Calculations on atomic chlorine adsorbed on the Si-terminated (111) surface of NiSi₂ with 7.8 preadsorbed hydrogen atoms per nm² (periodic surface cell of 1.15 square nanometres) with rev-vdW-DF2 yield a nearest-neighbour Cl_ads–Si_surf distance of 2.10 Å.
Calculations on the CF₂ adsorption complex on an isolated two-dimensional MoSe₂ single layer (intact molecule, surface coverage 0.66 nm^-2) with HSE06-D3//r2SCAN+rVV10 (remark: not checked against measurements) yield an adsorption energy E_ads (negative = exothermic) of -0.19 eV.
With r2SCAN+rVV10, we obtain for the W interstitial in galena (PbS) (remark: this charge state isn't settled) a shortest W–S separation, defect charge +6 of 2.23 Å, a shortest W–S separation, defect charge +5 of 2.27 Å, a shortest W–S separation, defect charge +4 of 2.31 Å, a shortest W–S separation, defect charge +3 of 2.29 Å and a shortest W–S separation, defect charge +1 of 2.28 Å.
Calculations on a F substitutional on O adjacent to a Zr monovacancy in O4 Si1 Zr1 (space group I4₁/amd, tetragonal) (charge 0, spin 1/2, about C1 symmetry, nucleus: O with 1 Si at 1.61 Å and 2 Zr at 2.15 to 2.28 Å, 2.72 Å from the atom with the most spin) with DFT-HSE06 (remark: this charge is never the stable one) yield a ¹⁷O isotropic hyperfine coupling constant of -1.78 MHz, an A_dip(¹⁷O) (A∥ = A_iso + 2A_dip) of -4.82 MHz, a site spin magnetisation (Voronoi-cell integration) of 0.024 electrons and a p-orbital spin population in the atom's PAW sphere of 0.023 electrons.
Calculations on an O atom (bonded to 2 In and 2 Zn; 3.13 Å from the defect) at an O vacancy (charge 0; the missing O was bonded to 3 In; nearest metals In at 2.0 Å, In at 2.3 Å, In at 2.6 Å, Zn at 3.2 Å and Zn at 3.3 Å) in amorphous oxide of In and Zn in the atomic ratio 1:1 with DFT-r2SCAN (remark: not checked against measurements; a learned potential made the glass; it may ionize in a larger cell; with the core hole its sign may differ) yield a ΔEB(O 1s, initial state) with respect to the pristine-film O average of 0.25 eV and an initial-state O 1s core-level shift (CLS) from the same atom's binding energy in the pristine structure of 0.15 eV.
Calculations on thermal Ni(CH₂CHCH₂)₂–SiH₃Cl ALD of NiSi onto a NiSi(010) slab terminated by both Ni and Si (axes b < a < c) (doses: 10 Pa for 2 s then 100 Pa for 10 s, with 5 s purges) with a mean-field microkinetic model on RPBE//rev-vdW-DF2 (worse than guessing on published processes) (remark: this model missed its lab check; growth from the precursor alone may be false; the precursor already loosens a ligand as it lands; the model has no sink for the precursor's carbon, so any that stays limits growth; some by-products' volatility is assumed; saturation is unsure, as dense layers rebuild the surface; unlimited, CVD-like growth from an endless supply of gas, off the film's composition, with solid C favoured; the amount may depend on the film's assumed reach; the precursor alone deposits more if its residues can form a compound) yield a net number of Ni atoms deposited per unit area per cycle at 300 °C of 12 atoms/nm² and a net number of Si atoms deposited per unit area per cycle at 300 °C of 24 atoms/nm².
Calculations on an O atom (bonded to 2 Si at 1.62 to 1.70 Å with an angle of 133°; 1.6 Å from the defect's centre; 0.1 Å into the Si from the interface) at a Si dangling bond (backed by two Si and one O) (charge +1; 0.9 Å into the Si from the interface) in a stack of HfO₂/Si(001) stack with HSE06 ΔSCF (remark: atoms' shifts narrowly missed their lab check; one small model of the interface) yield an O 1s BE shift vs. the same atom without the defect of 0.67 eV.
With transition-state theory with Eckart tunneling on r2SCAN-D4//ωB97X-D3(BJ), we obtain for the gas-phase protolysis Ru(acac)2(CO)2 + H2O2 → Ru(acac)(OOH)(CO)2 + Hacac (Hacac: acetylacetone (enol), acac: acetylacetonate) (remark: the same calculation in ωB97M-V missed its lab check on rates; part of the path wasn't followed, so the barrier may be higher) a log10 of the high-pressure-limit rate constant (cm³ molecule⁻¹ s⁻¹) at 100 °C of -18.6, a log10 of the high-pressure-limit rate constant (cm³ molecule⁻¹ s⁻¹) at 200 °C of -16.5, a log10 of the high-pressure-limit rate constant (cm³ molecule⁻¹ s⁻¹) at 300 °C of -15.7 and a log10 of the high-pressure-limit rate constant (cm³ molecule⁻¹ s⁻¹) at 400 °C of -15.4.
With r2SCAN+rVV10, we obtain for the band of the rock of CH3 bonded to Si (mixed with the antisymmetric Si-C stretch of CH3 bonded to Si; the 3rd highest in wavenumber of 3 such; one mode per cell) at the reacting site after the step O-H* + SiMe3(OMe) → O-SiMe2(OMe)* + CH4 on amorphous SiO₂ slab bearing 4.1 OH per square nanometer of surface (slab model with a cell area of 1.5 nm²) (remark: not checked against measurements; one small patch, and a learned potential made the glass; the product may have lower forms) an IIR per cell (E ⊥ surface) of 3.0 km/mol.
Calculations on the band of the Si-H stretch of SiH bonded to three Si (4 modes per cell) at the reacting site before the step Si-H* + Hf(OMe)4 → Si-Hf(OMe)3* + MeOH on H-saturated Si(100)-2×1 (two H per dimer, one on each Si) (slab model with a cell area of 1.2 nm²) with DFT-PBEsol (remark: not checked against measurements) yield an IIR per cell (E ⊥ surface) of 55 km/mol.
With r2SCAN+rVV10 with HSE06 band edges, we obtain for a Te substitutional on Se in Mg1 Se2 Zn1 (space group P4̄m2, tetragonal) (ordered alloy, under the most favorable growth conditions for the defect, Δμ_Te = 0 eV and Δμ_Se = -0.59 eV relative to the elemental phases) (remark: not converged with the cell's size; not checked against measurements) a formation energy E_f of the defect with charge +1 for a Fermi level at the top of the valence band of 0.09 eV.
With LC-ωPBE-D3(BJ)/SMD//B3LYP-D4, we obtain for the aqueous cleavage of the Si-N bond of SiF3-N(SiH3)2 (a cluster model of silicon nitride) by HF2⁻ (2 further explicit waters, etchant at 1 mol/L, associative path) (remark: this method missed its lab check; ωB97M-V's Si-N barriers are far below those from measured etch rates) a Gibbs free energy of activation ΔG‡ at 25 °C for the greatest climb from the reactants or any previously reached minimum of 38.4 kJ/mol and a log10 of the per-bond transition state theory rate in s⁻¹ at 25 °C in 1 M etchant of 6.1.
With ωB97M-V//ωB97X-D3(BJ), we obtain for the gas-phase reaction MoCp2 + Si(OH)(OSiH3)3 → MoH(OSi(OSiH3)3)Cp2 (second reactant: a molecular model of a lone silanol; surface modeled: silica) (remark: not checked against measurements) a ΔH_rxn at 298 K of -123.3 kJ/mol, a reaction Gibbs energy ΔrG at 100 °C and 1 bar of -33.2 kJ/mol, a reaction Gibbs energy ΔrG at 200 °C and 1 bar of -9.7 kJ/mol, a reaction Gibbs energy ΔrG at 300 °C and 1 bar of 13.7 kJ/mol and a reaction Gibbs energy ΔrG at 400 °C and 1 bar of 36.9 kJ/mol.
With DFT-r2SCAN, we obtain for a Zn atom (bonded to 4 O; to 5 O without the defect; 3.58 Å from the defect) at interstitial H (charge +1; as a hydroxyl; nearest metals Zn at 2.4 Å, Ga at 2.4 Å, In at 2.4 Å, Zn at 2.6 Å and In at 2.7 Å) in amorphous indium gallium zinc oxide with an atomic ratio of In:Ga:Zn = 2:1:3 (remark: such values missed their lab check; a learned potential made the glass; includes a lasting rearrangement of the glass) an electric quadrupole interaction constant C_Q(⁶⁷Zn) of 25.5 MHz and an electric field gradient asymmetry parameter of 0.53.
Calculations on an Al atom (bonded to C and 2 Cl, and to N of the surface) of intact adsorbed AlMeCl2 on bare TiN(100) surface (θ = 0.86 nm⁻²) with r2SCAN ΔSCF on r2SCAN+rVV10 geometries (remark: not checked against measurements) yield a core-level Al 2p3/2 binding-energy shift (relative to Al bonded to C and 2 Cl in gaseous AlMeCl2, after adding the adsorbate-free surface's work function) of -4.08 eV, an initial-state part of the Al 2p3/2 shift (relative to Al bonded to C and 2 Cl in gaseous AlMeCl2, after adding the adsorbate-free surface's work function) of -1.71 eV and a final-state (screening) part of the Al 2p3/2 shift (relative to Al bonded to C and 2 Cl in gaseous AlMeCl2, after adding the adsorbate-free surface's work function) of -2.37 eV.
With DFT-r2SCAN, we obtain for an O atom (bonded to 2 In and 1 Zn; 3.05 Å from the defect) at an O vacancy (charge +2; the missing O was bonded to 4 In; nearest metals In at 2.3 Å, In at 2.5 Å, In at 2.6 Å, Zn at 3.2 Å and In at 3.4 Å) in amorphous indium gallium zinc oxide with an atomic ratio of In:Ga:Zn = 4:2:3 (remark: such values missed their lab check; a learned potential made the glass) a ¹⁷O QCC (C_Q) of -4.26 MHz and an electric field gradient asymmetry parameter of 0.70.
Calculations on a single Hf adatom on Ag(100) with r2SCAN+rVV10 yield an energy change on exchange with a surface atom of -1.487 eV.
With r2SCAN with HSE06 band edges, we obtain for an Ag substitutional on Zr in Hf1 O4 Zr1 (space group P1̄, triclinic) (alloy with ordered site occupancies) (remark: less sure for a partly filled d or f shell; the host's gap may be too narrow) a (+/-) charge transition level above the VBM of 1.17 eV, a (+/-) charge transition level below the CBM of 4.21 eV, a (-/2-) charge transition level above the VBM of 2.24 eV, a (-/2-) charge transition level below the CBM of 3.14 eV, a (2-/3-) charge transition level above the VBM of 3.02 eV and a (2-/3-) charge transition level below the CBM of 2.36 eV.
Calculations on an O atom (neighbours Ga at 1.82 Å (which has 4 O), Ga at 1.85 Å (5 O), Zn at 1.94 Å (4 O)) in amorphous indium gallium zinc oxide with an atomic ratio of In:Ga:Zn = 2:3:1 (no defects, quench #3, broadening = 1 eV, energy calibrated to expt. ZnO peak) with r2SCAN with half a core hole (remark: such values missed their lab check; a learned potential made the glass) yield a leading-edge position of the O K-edge XAS at σ_abs = 0.25 Mb of 533.17 eV, a center of gravity of the O K-edge absorption from 528 to 548 eV of 539.16 eV, an energy of the 1st of 4 peaks in the oxygen K-edge X-ray absorption spectrum of 535.7 eV, a photon energy of O K-edge absorption peak 2 of 4 of 537.9 eV, an O K-edge absorption peak energy (3rd of 4 peaks) of 544.2 eV and a position of the 4th of 4 absorption peaks at the O K edge of 546.4 eV.
With r2SCAN+rVV10, we obtain for an O vacancy near the interface of a-SiO₂ on ML MoS₂ (layer: amorphous SiO₂, distance from interface 1: 7.5 Å, bonded atoms: 2 Si) (remark: one site in one model; shallow levels aren't counted) a charge state stable throughout the bandgap of single-layer MoS₂ of 0.00 e.
Calculations on a vanadium substitutional on Al in alpha-Al₂O₃ (space group R3̄c, rhombohedral) (neutral charge state, spin magnetic moment 2 μB) with DFT-PBEsol yield a separation between the vanadium atom and each of its 3 nearest oxygen atoms of 1.94 Å and an interatomic distance r between V and its 4th–6th closest O atoms of 2.03 Å.
Calculations on a Ga atom (bonded to 5 O; 3.57 Å from the defect) at an O vacancy with one H 2.8 Å away (charge -1; as H on metal; the missing O was bonded to 3 Ga; the metals nearest to the vacant site are Ga at 1.5 Å, Ga at 1.7 Å, Ga at 2.2 Å, Ga at 3.2 Å and Ga at 3.3 Å) in amorphous In-Ga oxide (In:Ga = 1:5) with HSE06 on r2SCAN geometries (remark: such values missed their lab check; a learned potential made the glass; metals trap two of the electrons, and in HSE06 such forms are almost never as stable as charge +1) yield a NQCC C_Q for Ga-71 of -21.9 MHz.
With RPBE on r2SCAN+rVV10 geometries, we obtain for a shorted capacitor of polar (Pca21) HfO2 (001) between W(110) electrodes (8 cation planes thick, bcc W strained to fit the film, abrupt single-domain model, polarization counted from cubic fluorite, with 1/2 N added for each outermost cation at its top interface, polarized toward the top interface) (remark: not checked against measurements) a top-contact Schottky barrier for electrons minus that of the stoichiometric contact of -0.34 eV.
Calculations on dissociative ionization of gas-phase NbCl₅(OH₂) by electron impact to give NbCl₄(OH₂)⁺ + Cl + 2e⁻ with CCSD(T)//ωB97X-D3(BJ) (remark: not checked against measurements) yield a thermochemical threshold at 0 K of 10.33 eV.